[HSE06 on r²SCAN geometries] low-density non-crystalline InGaZnO₄ (mass density 5.24 g/cm³), Zn atom (bonded to 4 O; 3.32 Å from the defect) at an O vacancy holding one H (charge +1; as H on metal; the missing O was bonded to 2 Ga and 2 Zn; nearest metals Ga at 1.8 Å, Ga at 1.9 Å, Zn at 2.6 Å, Zn at 3.3 Å and Zn at 3.6 Å) (remark: such values missed their lab check; a learned potential made the glass; the sign means little, as η is near 1): ⁶⁷Zn quadrupolar coupling constant C_Q = 39.4 MHz